Calculated properties

- CH$_{4}$/hydroxylated m-ZrO$_{2}$(001), bridging OH density 7.5 nm⁻², molecular adsorption, coverage 0.93 nm⁻²: r2SCAN+rVV10 net Bader charge on the adsorbate 0.00 e, vacuum level shift on adsorption -0.07 eV
- the reaction (CH3)3CNH2* → CH3C(CH2)(CH3)NH2* + H* on Mo(110) precovered with 10.7 F per nm², 1.12 nm² cell: harmonic transition-state theory on rev-vdW-DF2 (remark: this method missed its lab check on clean surfaces' barriers; the layer rearranges into a higher form than its reference, and a lower one may exist; the layer has a lower arrangement that the search missed; may be too fast, as any rise to the separated fragments isn't counted) log10 of the forward rate constant in s⁻¹ (200 °C) 4.1, log10 of the forward rate constant in s⁻¹ (300 °C) 5.5, log10 of the forward rate constant in s⁻¹ (400 °C) 6.4
- missing O atom near the interface of amorphous ZrO$_{2}$ with amorphous Al$_{2}$O$_{3}$, 0.9 Å into the amorphous Al2O3 from interface 1, total charge +2, reaction: H in the O vacancy + H on a nearby anion → the vacancy + H2: hybrid DFT (HSE06) (remark: one path at one site in one model; an end point may not be fully relaxed; may include a change elsewhere in the stack; not checked against measurements) forward barrier 0.81 eV
- amorphous HfO$_{2}$ with a surface OH density of 6.7 nm⁻², band of the antisymmetric Si-C stretch of CH3 bonded to Si (mixed with the rock of CH3 bonded to Si; 2 modes per cell) at the reacting site after the step O-H* + SiMe3(NMe2) → O-SiMe3* + HNMe2, A$_{cell}$ = 1.2 nm²: r2SCAN+rVV10 (remark: such values missed their lab check in r2SCAN+rVV10; one small patch, and a learned potential made the glass; the product may have lower forms) harmonic wavenumber of the band's lowest mode 674 cm-1, harmonic wavenumber of the band's highest mode 683 cm-1
- near-interface Al_In plus F in an a-HfO$_{2}$/a-In$_{2}$O$_{3}$ stack, 6.7 angstroms inside the In$_{2}$O$_{3}$ (amorphous) from interface 1: TASK (remark: one site in one model; shallow levels aren't counted; includes a wider rearrangement of the stack; a charge that is stable in HSE06 wasn't tried in r2SCAN) stable charge with the Fermi level at the VBM of amorphous In2O3 2 e, stable charge with the Fermi level at the CBM of amorphous In2O3 -1 e
- H$_{2}$O* + F* → HF* + OH* over Ir(211) at an F precoverage of 12.8 per nm², lateral cell area: 1.09 nm²: RPBE//rev-vdW-DF2 (remark: not checked against measurements; the layer rearranges into a higher form than its reference, and a lower one may exist; an adsorbed state may be short-lived) reaction energy (each species adsorbed separately) 1.43 eV
- aqueous reaction SiF$_{2}$NH(SiH$_{2}$NH) (ring cluster model of silicon nitride) + OH⁻ with Si–N cleavage at SiF$_{2}$-NH, 1 M etchant, 3 more waters treated explicitly, associative channel: DLPNO-CCSD(T)/CBS//B3LYP-D4 plus ωB97M-V/SMD solvation (remark: this method missed its lab check; ωB97M-V's Si-N barriers are far below those from measured etch rates) Gibbs energy barrier at 25 °C (largest rise from the reactants or any minimum reached first) 39.3 kJ/mol, log10 of the Eyring rate per bond in s⁻¹ (25 °C, 1 mol/L of etchant) 5.9
- amorphous oxide of Ga and Zn in the atomic ratio 1:1, O atom (neighbours Ga at 1.86 Å (which has 4 O), Ga at 1.86 Å (5 O), Zn at 2.21 Å (4 O), Zn at 2.27 Å (5 O); 2.61 Å from the defect) at an O vacancy (charge +2; the missing O was bonded to 2 Ga and 1 Zn; nearest metals Zn at 1.5 Å, Ga at 2.1 Å, Ga at 2.9 Å, Zn at 3.1 Å and Ga at 3.3 Å): r2SCAN with half a core hole (remark: such values missed their lab check; a learned potential made the glass; includes a lasting rearrangement of the glass) shift of the onset of the O K-edge absorption (relative to the same atom without the defect) -0.37 eV, shift of the centroid of the O K-edge absorption (relative to the same atom without the defect) -0.42 eV
- A-type lanthanum sesquioxide, (Zr$_\text{La}$–O$_\text{i}$) defect complex, minimum-energy configuration at every charge state: DD-r2SCAN (remark: not checked against measurements) transition level above valence band (+2/+1) 0.92 eV, pressure coefficient of the transition level's height above the valence band (+2/+1) -18 meV/GPa, pressure coefficient of the transition level's depth below the conduction band (+2/+1) 21 meV/GPa
- chd adsorbed on Rh(111) precovered with 1.9 (EtCp) per nm², 1.57 nm² cell, chd: 1,3-cyclohexadiene: rev-vdW-DF2 net Bader charge on the adsorbate -0.26 e, work function change on adsorption -0.07 eV, highest harmonic wavenumber of the adsorbate 3034 cm-1
- tetragonal (P42/nmc) Hf0.5Zr0.5O2 with Sc on 6.25% of the cation sites and H on 3.12% of the anion sites, stress-free, one quasi-random Hf15Zr15Sc2O62H2 cell: DFT (r2SCAN) (remark: the same calculation in r2SCAN+rVV10 missed its lab check) energy relative to the polar Pca21 phase 52.1 meV per formula unit
- Pca2₁ ZrO$_{2}$ with 6.25% In on cation sites, compensated by vacancies on 1.56% of O sites, (111) film, -2% biaxial strain, Zr$_{30}$In$_{2}$O$_{63}$ SQS cell, homogeneous polarization switching with polar and spacer layers interchanged: r2SCAN+rVV10 (remark: this method missed its lab check; real films switch at far lower fields) intrinsic coercive field from the path's steepest slope (forward) 7.4 MV/cm, intrinsic coercive field from the path's steepest slope (backward) 5.4 MV/cm
- rutile (titanium(IV) oxide), Al$_\text{Ti}$ center, spin magnetic moments of 1 and 0 μB in charge states 0 and -1, respectively: hybrid DFT (HSE06) (remark: depends on the cell's size; from an extrapolated curve; such barriers missed their lab check, and real ones can be far lower) Marcus capture barrier (electron capture at charge 0) 0.54 eV
- wurtzite gallium mononitride, (Li$_\text{Ga}$–Be$_\text{i}$) defect complex, charge +1, spin 1/2, about Cs symmetry, nucleus: Ga with 4 N at 1.89 to 2.03 Å and 1 Li at 2.28 Å, 2.03 Å from the atom with the most spin: r2SCAN on HSE06 geometries (remark: the isotropic part lacks core polarization; in a test radical the isotropic part was over 25% off the all-electron value) isotropic ⁶⁹Ga hyperfine coupling a -92.6 MHz, axial ⁶⁹Ga hyperfine coupling b (A∥ = a + 2b) 2.55 MHz
- [Rh(NH$_{3}$)$_{4}$(H$_{2}$O)$_{2}$]³⁺ + NH$_{3}$ ⇌ [Rh(NH$_{3}$)$_{5}$(H$_{2}$O)]³⁺ + H$_{2}$O in water: r2SCAN-D4/SMD//B3LYP-D4 with 12 explicit outer waters (remark: the same calculation in ωB97M-V/SMD missed its lab check; the method's mean absolute error on like measurements is 2.9 log units) log10 of the binding constant at 25 °C 8.3
- reaction Ru(hfac)2(CO)2* → Ru(hfac)2(CO)* + CO* on Ru(0001) precovered with 3.8 NH per nm², 1.59 nm² cell, hfac: hexafluoroacetylacetonate: harmonic transition-state theory on optB88-vdW//rev-vdW-DF2 (remark: the same calculation in rev-vdW-DF2 missed its lab check on clean surfaces' barriers; may be too fast, as any rise to the separated fragments isn't counted) log10 of the forward rate constant in s⁻¹ (200 °C) 12.7, log10 of the forward rate constant in s⁻¹ (300 °C) 12.7, log10 of the forward rate constant in s⁻¹ (400 °C) 12.8
- the reaction TiCl4(g) + 3/2 NH3(g) → TiN(s) + 1/4 NHNH(g) + 4 HCl(g): RPBE//rev-vdW-DF2 (remark: this method missed its lab check, putting depositions too far uphill) electronic reaction energy 3.25 eV, reaction free energy with each gas at 1 bar (200 °C) 1.91 eV, reaction free energy with each gas at 1 bar (300 °C) 1.71 eV, reaction free energy with each gas at 1 bar (400 °C) 1.51 eV
- Al(CH$_{3}$)$_{2}$Cl* → Al(CH$_{3}$)Cl* + CH$_{3}$* step on a mixed Al/Co-terminated CoAl(110) slab carrying 3.3 co-adsorbed PF$_{3}$ per nm², lateral cell area: 0.91 nm²: harmonic transition-state theory on optB88-vdW//rev-vdW-DF2 (remark: the same calculation in rev-vdW-DF2 missed its lab check on clean surfaces' barriers; may be too fast, as any rise to the separated fragments isn't counted) log10 of the reaction probability per collision from the gas (300 °C, if the layer doesn't block it) 0.0
- reaction Si2Cl6* → 2 SiCl3* on Si-terminated tetragonal MoSi2(112) precovered with 3.0 (Cp) per nm², lateral cell area: 1.65 nm²: r2SCAN+rVV10//rev-vdW-DF2 (remark: the same calculation in rev-vdW-DF2 missed its lab check on clean surfaces' barriers; the surface itself rearranges; the layer rearranges into a higher form than its reference, and a lower one may exist; the search may have missed a lower arrangement of the layer; DFT didn't follow the whole path; further bonds break past the saddle) activation barrier from the adsorbed reactant 2.38 eV, energy of the transition state relative to the gas-phase reactant 1.75 eV
- single Cl-for-O substitution in an amorphous oxide with cation composition In:Ga:Zn = 1:4:1, site-averaged value: DFT (r2SCAN) (remark: a learned potential made the glass; not checked against measurements; a lower hop is often missed; one hop doesn't show how mobile it is) lowest single-hop barrier (charge +1, Cl moves to another place) 1.75 eV
- amorphous InGaZnO$_{4}$ quenched at 3 K/ps, O atom (bonded to 1 In, 1 Ga and 2 Zn; 3.72 Å from the defect) at interstitial H (charge +1; as a hydroxyl; nearest metals Ga at 2.4 Å, Zn at 2.5 Å, In at 2.6 Å, In at 3.1 Å and Zn at 3.1 Å): LAK on r2SCAN geometries (remark: such values missed their lab check; a learned potential made the glass) quadrupole coupling C_Q of ¹⁷O -1.94 MHz
- AlClF$_{2}$ on Al-terminated NiAl(100): detailed balance with unit sticking on r2SCAN+rVV10//rev-vdW-DF2 (remark: the same calculation in rev-vdW-DF2 missed its lab check on binding energies) log10 of the desorption rate constant in s⁻¹ (200 °C) -15.1, log10 of the desorption rate constant in s⁻¹ (300 °C) -9.5, log10 of the desorption rate constant in s⁻¹ (400 °C) -5.6
- gas-phase dissociative electron attachment e⁻ + YCp2H → YCp2 + H⁻: B2GP-PLYP-D3(BJ)//ωB97X-D3(BJ) (remark: not checked against measurements) thermochemical threshold energy at 0 K 2.62 eV
- excess fluorine atom in a-Ta$_{4}$N, averaged over supercells, no ZPE correction: RPBE on rescaled r2SCAN geometries (remark: not checked against measurements; for H in metallic glasses such barriers are mostly above the measured ones; a learned potential made the glass) activation energy of permeation (per atom, from F2 gas) -0.58 eV
- gaseous Ni(SiHCl2)(acac), acac: acetylacetonate: ωB97M-V//ωB97X-D3(BJ) (remark: a ground state's spin is unsure) ground-state spin multiplicity 1
- Si$_{3}$Ge in the P-4m2 structure with 6.25% substitution of Ge by Pb (7.5×10²⁰ cm⁻³), neutral dopants arranged periodically in an ordered alloy, fixed undoped r2SCAN cell, without spin-orbit interaction: DFT (r2SCAN) (remark: not checked against measurements) number of free carriers per dopant in the host's bands 0.00
- first intermediate in the aqueous cleavage of the Si-O bond of Si(OH)$_{2}$F-OSiH$_{3}$ (a cluster model of SiO$_{2}$) by water, 4 further explicit waters, in pure water, associative path; at this point: adduct: B3LYP-D4/C-PCM Si-O distance (bond to the leaving group) 1.653 Å
- PH$_{3}$ on (2×2)-reconstructed GaAs(100) with one H per surface As dimer, molecular adsorption, coverage 0.78 nm⁻²: r2SCAN+rVV10 net Bader charge on the adsorbate 0.00 e, vacuum level shift on adsorption -0.16 eV
- amorphous oxide of Ga and Zn in the atomic ratio 2:1, O atom (neighbours Ga at 1.79 Å (which has 4 O), Ga at 1.88 Å (4 O), Zn at 1.94 Å (4 O)), quenched, defect-free, sample ID 8, 1 eV broadening applied, energy calibrant: measured ZnO peak: r2SCAN with half a core hole (remark: such values missed their lab check; a learned potential made the glass) onset of the O K-edge absorption (where the cross-section reaches 0.25 Mb) 532.80 eV, centroid of the O K-edge absorption (over 528 to 548 eV) 539.18 eV, peak energy of the O K-edge absorption (1st of 2 peaks) 536.4 eV, peak energy of the O K-edge absorption (2nd of 2 peaks) 539.4 eV
- wurtzite aluminium nitride (P6$_{3}$mc), (Be$_\text{Al}$–C$_\text{N}$) defect complex, charge +1, spin 1/2, about Cs symmetry, nucleus: Al with 4 N at 1.88 to 1.90 Å, 4.93 Å from the atom with the most spin, mean of 2 alike: PBEsol on HSE06 geometries (remark: this charge is never the stable one; the isotropic part lacks core polarization) isotropic ²⁷Al hyperfine coupling a 8.06 MHz, axial ²⁷Al hyperfine coupling b (A∥ = a + 2b) 1.25 MHz
- one Pd adatom at the triangular-microfaceted B step of the Cu(111) surface: transition-state theory on RPBE with r2SCAN+rVV10's prefactor (remark: the same calculation in r2SCAN+rVV10 missed its lab check on barriers; only a scale, as the barrier is under 3 kT) rate per path of hopping on the terrace (25 °C) 3.9e+11 s⁻¹, rate per path of hopping on the terrace (100 °C) 5.3e+11 s⁻¹, rate per path of hopping on the terrace (250 °C) 7.5e+11 s⁻¹, rate per path of hopping on the terrace (400 °C) 9.1e+11 s⁻¹
- amorphous In-Ga-Zn oxide (In:Ga:Zn = 1:2:1), 99 O atoms, defect-free, quenched sample 5: r2SCAN with semicore states (remark: such values missed their lab check; a learned potential made the glass) mean size of the quadrupole coupling C_Q of ¹⁷O (over all) 4.12 MHz, mean size of the quadrupole coupling C_Q of ¹⁷O (over the 65 bonded to 3 metals) 4.90 MHz, mean size of the quadrupole coupling C_Q of ¹⁷O (over the 33 bonded to 4 metals) 2.54 MHz